DFT results

Task: estimate the HSE06 ΔSCF on r2SCAN+rVV10 geometries result for a C atom (bonded to 3 H and Si; one of 3 alike) of intact adsorbed SiMe3(NMe2) on (101) face of alpha-cristobalite (SiO2) bearing 4.9 fluorine atoms per square nanometer (coverage 0.61 per nm²) (remark: its lab check passed, but had no case like this).
Answer: core-level C 1s binding energy (from the vacuum level of the adsorbate-free surface, calibrated to one measured line) 290.47 eV

Task: estimate the r2SCAN+rVV10 result for W(CO)6 adsorbed on H-terminated Si(100)-(2×1) with one H per dimer atom (coverage 0.85 per nm², intact) (remark: not checked against measurements).
Answer: adsorption energy (negative if bound) -0.42 eV

Q: What does LAK on r2SCAN geometries give for an O atom (bonded to 1 In, 1 Ga and 2 Zn at 1.85 to 2.63 Å) in a-In–Ga–Zn–O with cation ratio In:Ga:Zn = 2:2:1 (defect-free, quenched sample 4) (remark: such values missed their lab check; a learned potential made the glass)?
A: The quadrupole coupling C_Q of ¹⁷O is -3.42 MHz.

Task: estimate the r2SCAN+rVV10 result for the etch step (*N)SiF3 + CHF3(g) → *N(CHF2) + SiF4(g) (CHF3 breaking the last Si-N back bond; once the site has reacted with 2 HF) on β-Si3N4(0001) with F and NH coverages of 6.0 and 6.0 nm⁻², respectively (1.50 nm² cell) (remark: not checked against measurements).
Answer: adsorption energy before reaction (negative if bound) -0.39 eV, reaction energy (from the separated reactants to the separated products) -0.40 eV, reaction energy (from the separated reactants to the separated products, at the best site found) -0.62 eV and reaction energy (from the separated reactants to the adsorbed products, before desorption) -0.76 eV

Q: What does rev-vdW-DF2 give for an ordered monolayer of the phosphonic acid C12H11O3P (R-PO(OH)2 → RPO3H* + ½ H2, R = biphenyl-4-yl) on clean TiN(100) (3.74 molecules per nm², 1 per cell) (remark: this kind of calculation missed its lab check)?
A: The monolayer thickness (from the uncoated surface's top atom to the molecules', not counting H) is 10.1 Å.

Q: What does r2SCAN+rVV10//rev-vdW-DF2 give for the reaction Ru(CH3)Cp(CO)2(g) + 7 O2(g) → Ru(s) + 8 CO2(g) + 4 H2(g) (remark: this method missed its lab check, putting depositions too far uphill)?
A: The electronic reaction energy is -27.98 eV, the reaction free energy with each gas at 1 bar (200 °C) is -30.39 eV, the reaction free energy with each gas at 1 bar (300 °C) is -30.79 eV and the reaction free energy with each gas at 1 bar (400 °C) is -31.20 eV.

Task: estimate the r2SCAN-D4//ωB97X-D3(BJ) result for the EI fragmentation Ge(GeH3)Cl3 + e⁻ → [GeH3]⁺ + GeCl3 + 2e⁻ (gas phase) (remark: not checked against measurements).
Answer: thermochemical threshold energy at 0 K 10.85 eV

Task: estimate the r2SCAN + T-matrix and Boltzmann transport result for Ta_Ge in Ge (charge -1, 2 unpaired electrons, no free-carrier scattering, 1e20 defects/cm³) (remark: this method missed its lab check on dopants that give free carriers; leaves out scattering by the defect's spin or reorientation).
Answer: lattice thermal conductivity at 300 K (free paths limited by boundaries to 20 nm) 6.48 W/(m K), lattice thermal conductivity at 300 K (free paths limited by boundaries to 100 nm) 11.9 W/(m K) and lattice thermal conductivity at 300 K (free paths limited by boundaries to 1000 nm) 19.3 W/(m K)

Task: estimate the CCSD(T)//ωB97X-D3(BJ) result for Zn(CH3)2 + SiH4 → Zn(SiH3)(CH3) + CH4 (silylation, gas phase) (remark: not checked against measurements).
Answer: reaction enthalpy at 298 K -30.2 kJ/mol

Task: estimate the r2SCAN + harmonic transition-state theory result for an O vacancy near the interface of amorphous HfO2 on amorphous In2O3 (6.5 Å into the amorphous In2O3 from interface 1, total charge 0, reaction: the O vacancy + H2 → 2 H on its cations) (remark: one path at one site in one model; more than one step, with one saddle converged; only H's modes are counted; no tunnelling; not checked against measurements).
Answer: kinetic isotope effect on the reverse rate, hydrogen over deuterium (at 125 °C) 2.4 and kinetic isotope effect on the reverse rate, hydrogen over deuterium (at 400 °C) 1.8

Task: estimate the B2GP-PLYP-D3(BJ)//ωB97X-D3(BJ) result for the gas-phase dissociative electron attachment e⁻ + Zr(NH2)(NMe2)2 → Zr(NH2)(NMe2)⁻ + NMe2 (remark: not checked against measurements; spin-contaminated).
Answer: thermochemical threshold energy at 0 K 3.67 eV

Q: What does PBE0-D3(BJ)//ωB97X-D3(BJ) give for the gas-phase ion-pair formation e⁻ + InCl2(StBu) → InCl2⁻ + StBu⁺ (rearranged) + e⁻ (remark: not checked against measurements)?
A: The thermochemical threshold energy at 0 K is 5.93 eV.

Q: What does ωB97M-V//ωB97X-D3(BJ) give for gaseous AlH2(SH) (name: dihydrido(sulfanyl)aluminium)?
A: The Al 3p share of the extra electron's orbital in the relaxed anion is 62 %, the Al 3s share of the extra electron's orbital in the relaxed anion is 16 %, the S 3p share of the extra electron's orbital in the relaxed anion is 9 %, the H 1s share of the extra electron's orbital in the relaxed anion is 7 %, the share of the extra electron's orbital in the relaxed anion that lies outside the free atoms' occupied shells is 6 % and the root-mean-square radius of the extra electron's orbital in the relaxed anion is 2.2 Å.

Q: What does r2SCAN ΔSCF on r2SCAN+rVV10 geometries give for a C atom (bonded to 2 H, C and S) of intact adsorbed BuSH on bare NiAl(110) (coverage 1.08 per nm²) (remark: not checked against measurements)?
A: The core-level C 1s binding-energy shift (relative to C bonded to 2 H, C and S in gaseous BuSH, after adding the adsorbate-free surface's work function) is -1.21 eV, the initial-state part of the C 1s shift (relative to C bonded to 2 H, C and S in gaseous BuSH, after adding the adsorbate-free surface's work function) is 1.24 eV and the final-state (screening) part of the C 1s shift (relative to C bonded to 2 H, C and S in gaseous BuSH, after adding the adsorbate-free surface's work function) is -2.45 eV.

Task: estimate the r2SCAN+rVV10 on rescaled PBEsol geometries result for a (100)-oriented Rh surface [No. 225] (unreconstructed) (remark: not checked against measurements).
Answer: surface energy 3.0 J/m2

Q: What does r2SCAN+rVV10 give for bis(ethylcyclopentadienyl)ruthenium adsorbed on bare Co(0001) (0.84 nm² cell) (remark: a lower, reacted state exists; crowded by its periodic images)?
A: The molecular adsorption energy (negative if bound) is -1.30 eV.

Q: What does RPBE give for carbon at the coincidence-lattice interface of copper (111) with the oxygen-terminated (0001) face of α-quartz SiO2 (one solute atom per 0.66 nm², matched at 4:1 surface cells, rotated by 0°, SiO2 strained by 2.8% and 2.8%) (remark: not checked against measurements; an idealized interface, with no sites tried inside the SiO2; a lower, rearranged form isn't counted)?
A: The segregation energy from an interstitial site in bulk Cu (negative if bound) (most stable site) is -0.16 eV.

Task: estimate the DFT-PBEsol result for Te_C in zinc-blende SiC (charge +1, 1 unpaired electron).
Answer: distance from Te to Si (the 4 nearest Si) 2.36 Å and stretching force constant between Te and Si (the 4 nearest Si) 13.5 eV/Å²

Q: What does optB88-vdW//r2SCAN+rVV10 give for tetrakis(dimethylamido)hafnium adsorbed on a full inhibitor layer of ethanol (bound by EtOH + OH* → C2H5O* + H2O; 5.9 per nm²), less one molecule per cell, on amorphous HfO2 with 6.7 OH per nm² (1.19 nm² cell) (remark: not checked against measurements; one patch of a glass that a learned potential made)?
A: The molecular adsorption energy (negative if bound) is -1.10 eV.

Task: estimate the harmonic transition-state theory on RPBE//rev-vdW-DF2 result for the dissociation of adsorbed AlI2 into adsorbed AlI and I on Mo(321) (remark: no saddle, as the path falls straight to the products).
Answer: log10 of the backward rate constant in s⁻¹ (300 °C, per site at unit coverages) -0.8

Q: What does ωB97M-V//ωB97X-D3(BJ) give for the gas-phase dissociation SiF3(OMe)⁺ → SiF2(OMe)⁺ + F (remark: not checked against measurements)?
A: The dissociation energy at 0 K is 3.66 eV.

Task: estimate the DFT-PBEsol result for substitutional Ru on the W site at the 1/2⟨111⟩ 71° mixed dislocation in W [No. 229] (Burgers vector 1/2⟨111⟩, line along ⟨111⟩, glide plane (110), one defect per 8.2 Å of line).
Answer: distance from Ru to its nearest atom (in the bulk) 2.74 Å and Löwdin charge of Ru (in the bulk) 0.20 e

Q: What does optB88-vdW//rev-vdW-DF2 give for acac_ad + NH3_ad → Hacac_ad + NH2_ad on the (111) surface of Ir (Hacac: acetylacetone (enol), acac: acetylacetonate) (remark: not checked against measurements)?
A: The reaction energy (each species adsorbed separately) is 0.45 eV.

Task: estimate the rev-vdW-DF2 result for *SiH3F → *SiH3 + *F on Mo5Si3(110) (Si-terminated) (remark: not checked against measurements).
Answer: reaction energy (each species adsorbed separately) -0.12 eV

Task: estimate the DD-r2SCAN result for a nearest-neighbor V_Ge–Sb_Si pair in zinc-blende Si0.5Ge0.5 (an ordered alloy, net spin 1 μB at charge 0 and 0 μB at charge -1) (remark: the same atoms are lower as another defect; may be a broken-symmetry spin state; it has rearranged away from the named sites; a lower electronic state was found; one vibration describes it poorly; such values missed their lab check).
Answer: Huang Rhys factor (charge 0, from the geometry of charge -1) 42, effective phonon energy (charge 0, along the 0/-1 configuration coordinate) 9 meV, Huang Rhys factor (charge -1, from the geometry of charge 0) 12, effective phonon energy (charge -1, along the 0/-1 configuration coordinate) 13 meV and emission width at 0 K (hole capture at charge -1) 0.06 eV

Q: What does scalar-relativistic CCSD(T) give for the isolated neutral Si–Ni diatomic system (lowest electronic state found, relative to the separate atoms) (remark: not checked against measurements)?
A: The interaction energy (0.5 Å apart) is 768.4 eV, the interaction energy (0.6 Å apart) is 443.1 eV, the interaction energy (0.7 Å apart) is 262.5 eV, the interaction energy (0.9 Å apart) is 86.77 eV, the interaction energy (1 Å apart) is 51.23 eV and the interaction energy (1.1 Å apart) is 30.86 eV.

Q: What does HSE06-D3(BJ) on r2SCAN+rVV10 geometries give for one O2 molecule on free-standing monolayer 1H-MoS2 with one S vacancy in the upper face (in its physisorption well on the upper side) (remark: the molecule can also react with the sheet)?
A: The net spin moment is 2 μB and the calculated gap between the filled and empty levels at Γ (in a periodic sheet of 80 atoms) is 1.70 eV.

Task: estimate the DFT-r2SCAN result for an O atom (bonded to 2 Ga and 1 Zn at 1.81 to 1.97 Å) in amorphous InGaZnO4 cooled from the melt at 270 K/ps (defect-free, quenched sample 6) (remark: such values missed their lab check; a learned potential made the glass).
Answer: quadrupole coupling C_Q of ¹⁷O 5.26 MHz and field-gradient asymmetry η 0.32

Task: estimate the DLPNO-CCSD(T)/CBS//B3LYP-D4 plus ωB97M-V/SMD solvation result for the aqueous cleavage of the Si-O bond of SiF3-OSiH3 (a cluster model of SiO2) by HF with HCl (3 further explicit waters, etchant at 1 mol/L, its parts already together, associative path) (remark: this method missed its lab check; the change with temperature is unreliable).
Answer: log10 of the Eyring rate per bond in s⁻¹ (80 °C, 1 mol/L of preassociated etchant) 4.8

Task: estimate the PBE0-D3(BJ)/SMD//B3LYP-D4 with 12 explicit outer waters result for the aqueous speciation reaction [MoOF(OH)2(H2O)2] + HF = [MoOF2(OH)(H2O)2] + H2O (remark: not checked against measurements, and ωB97M-V/SMD's mean absolute error on binding constants is 1.8 log units).
Answer: log10 of the equilibrium constant at 25 °C 2.4

Task: estimate the ωB97M-V/SMD//B3LYP-D4 with 12 explicit outer waters plus a DLPNO-CCSD(T) correction found without them result for the reaction [CoCl2(H2O)4]⁺(aq) ⇌ [CoCl2(OH)(H2O)3](aq) + H⁺(aq) (remark: the same calculation in ωB97M-V/SMD missed its lab check; the method's mean absolute error on like measurements is 1.9 log units; a large T1 diagnostic; a species often fell apart among outer waters).
Answer: pKa at 25 °C 5.1

Q: What does ωB97X-D3(BJ) give for the gas-phase transition structure for abstraction by H from SiCl(CH3)3, forming Si(CH3)3 and HCl (doublet path)?
A: The Si-Cl distance (breaking bond) is 2.32 Å, the Si-Cl Mayer bond order (breaking bond) is 0.73, the H-Cl distance (forming bond) is 1.98 Å and the H-Cl Mayer bond order (forming bond) is 0.21.